Task: estimate the r²SCAN+rVV10 result for the band of the rock of CH3 bonded to N (mixed with the antisymmetric deformation of CH3 bonded to N; the highest in wavenumber of 3 such; 2 modes per cell) at the reacting site after the step O-H* + HfCp(NMe2)3 → O-Hf(C5H5)(NMe2)2* + HNMe2 on low-cristobalite SiO2(101) (single-silanol coverage: 4.9 nm⁻²) (cell area 1.6 nm²) (remark: not checked against measurements; the product may have lower forms).
Answer: I_IR per cell (E ⊥ surface) 2.1 km/mol

Task: estimate the PBEsol result for the band of the Si-O stretch of OH bonded to Hf and Si (one mode per cell) at the reacting site after the step O-H* + HfCl4 → O-HfCl3* + HCl on Si(100)-2×1 saturated with one OH and one H per dimer (OH groups aligned on one side of the row) (cell area 1.2 nm²) (remark: not checked against measurements; the product may have lower forms).
Answer: I_IR per cell (E ⊥ surface) 38 km/mol